Computed values

HSE06 hybrid DFT run on MgO (Fm-3m), B on Mg's site next to Li on Mg's site, charge +1, spin 1/2, about Cs symmetry, nucleus: Mg with 6 O at 2.00 to 2.20 Å, 2.2 Å from the atom with the most spin (remark: HSE06, which gave the structure, may spread the hole too far) finished: quadrupole coupling eQVzz/h of ²⁵Mg = 4.91 MHz, field-gradient asymmetry η = 0.04, net spin on the atom (in its Voronoi cell) = 0.007 electrons, net s spin on the atom (in its PAW sphere) = -0.003 electrons, net p spin on the atom (in its PAW sphere) = 0.001 electrons, net d spin on the atom (in its PAW sphere) = 0.003 electrons
PBE0-D3(BJ)/SMD//B3LYP-D4 run on silicon–oxygen bond rupture by HF together with a second HF in water for the Si(CH₃)(OH)₂–OSiH₃ cluster representing a low-k organosilicate, 3 more waters included explicitly, 1 mol dm⁻³ etchant with its components already associated, proceeds associatively (remark: this method missed its lab check) finished: Gibbs energy of the reactant complex relative to the separated reactants (25 °C) = 18.0 kJ/mol
r2SCAN ΔSCF on r2SCAN+rVV10 geometries run on α-cristobalite SiO₂(101) with 4.9 Q³ silanols/nm², W atom (in Cl2H2O2W; bonded to 2 O and 2 Cl, and to 2 O of the surface) of the adsorbed product of the step O-WCl3(OH)* + H2O → O-WCl2(OH)2* + HCl (earlier: WCl5 binds at O-H and loses Cl as HCl, then H2O replaces the grafted group's Cl with OH, releasing HCl), at a coverage of 0.61/nm² (remark: not checked against measurements; the product may have lower forms; about the mean of a spin-split line; less sure for a transition metal in a compound) finished: core-level W 4f7/2 binding-energy shift (relative to W bonded to 6 F in gaseous WF6) = -4.79 eV, initial-state part of the W 4f7/2 shift (relative to W bonded to 6 F in gaseous WF6) = -3.19 eV, final-state (screening) part of the W 4f7/2 shift (relative to W bonded to 6 F in gaseous WF6) = -1.60 eV
r2SCAN-D4//ωB97X-D3(BJ) run on the reactant complex of the gas-phase ligand exchange In(C2H5)(CH3)2 + Zn(C2H5)2 → In(C2H5)2(CH3) + Zn(C2H5)(CH3), singlet (remark: not checked against measurements) finished: enthalpy at 298 K relative to the separated reactants = -32.9 kJ/mol
HSE06 hybrid DFT run on ferroelectric orthorhombic hafnium oxide, Ti_{Hf}-F_{O}, charge +2, spin 1/2, on the O site with 3 Hf at a mean 2.10 Å, about C1 symmetry, nucleus: Ti with 6 O at 1.88 to 2.10 Å and 1 F at 2.47 Å, part of the defect, 2.1 Å from the atom with the most spin (remark: transition-metal guests' couplings missed their lab check; the electron may be partly the host's own; the orbital term is left out, and may be large) finished: axial ⁴⁷Ti hyperfine coupling b (A∥ = a + 2b) = 0.24 MHz
B3LYP-D4/C-PCM run on intermediate in the aqueous cleavage of the Si-C bond of SiF3-CH2CH2SiH3 (a cluster model of SiC or SiCO) by HF, 3 further explicit waters, etchant at 1 mol/L, associative path; at this point: adduct finished: Si-C distance (bond to the leaving group) = 1.868 Å
r2SCAN+rVV10 run on (La + P)-doped rutile TiO₂ (16-f.u. cell, Ti sites substituted with 1 La and 1 P), stress-free P1 structure, lowest-energy arrangement identified (remark: not checked against measurements; the rutile cell is partly reconstructed; the rutile cell can't hold a distortion that may lower it) finished: share of O in the valence band edge = 0.97, share of Ti in the conduction band edge = 0.94, share of O in the conduction band edge = 0.05
HSE06//r2SCAN+rVV10 run on H-capped Ge(100)-(2×1) dimer surface, one H per dimer atom, after F substitution of 6.3 H per square nanometre, 1.28 nm² surface cell (remark: r2SCAN+rVV10 missed its lab check on level shifts) finished: shift of the vacuum level from the unmodified surface (against the potential deep in the slab) = 2.55 eV
ωB97M-V/SMD//B3LYP-D4 run on Si-Si bond-breaking attack of OH⁻(aq) on the Si(SiH₃)F₂-SiH₃ cluster model of silicon, explicit solvation by 4 further H2O, 1 mol dm⁻³ etchant, by an associative mechanism (remark: this method missed its lab check) finished: electronic energy of the reactant complex relative to the separated reactants = -40.9 kJ/mol, electronic energy of the first transition state relative to the separated reactants (Si-O forms and 2 H transfers) = -26.9 kJ/mol, electronic energy of the intermediate relative to the separated reactants (adduct) = -129.8 kJ/mol, electronic energy of the second transition state relative to the separated reactants (Si-Si breaks and H transfer) = -77.8 kJ/mol, electronic energy of the product complex relative to the separated reactants = -238.3 kJ/mol
binary-encounter-Bethe (BEB) theory on Hartree-Fock orbitals with an ωB97M-V threshold run on gaseous BaI, name: barium monoiodide (remark: this method missed its lab check; too low, as an outer core shell is left out) finished: peak total electron-impact ionization cross section = 13.1 Å²
rev-vdW-DF2 run on reaction Ni(cyclo[C(CHCH3)CHCHCHCH])* → Ni* + cyclo[C(CHCH3)CHCHCHCH]* on Ni-terminated δ-Ni2Si(100) (axes b < a < c) precovered with 15.3 Si per nm², surface cell area 1.05 nm² (remark: this method missed its lab check on clean surfaces' barriers; the saddle has no imaginary mode on a rigid slab; DFT didn't follow the whole path; the saddle is mainly another motion than the bond's breaking) finished: activation barrier from the adsorbed reactant = 0.80 eV, reverse activation barrier from the separately adsorbed products = 0.74 eV
r2SCAN meta-GGA run on amorphous oxide of In and Zn in the atomic ratio 2:1, In atom (bonded to 5 O; 3.21 Å from the defect) at an O vacancy holding two H (charge +2; as one H on metal and a hydroxyl; the missing O was bonded to 3 In and 1 Zn; nearest metals In at 2.1 Å, In at 2.1 Å, In at 2.6 Å, Zn at 2.9 Å and In at 3.2 Å) (remark: not checked against measurements; a learned potential made the glass; without the cell's charged background, about 0.2 eV higher per unit of positive charge; with the core hole its sign may differ) finished: initial-state In 1s binding-energy shift (relative to its element's mean in the defect-free film) = 0.29 eV, initial-state In 1s binding-energy shift (relative to the same atom without the defect) = 0.14 eV